Calculated properties

DD-r²SCANH with spin-orbit coupling gives BaHfS3 (Pnma) an excess of the smallest direct bandgap over the fundamental bandgap at the DD-r2SCANH level of 0.00 eV.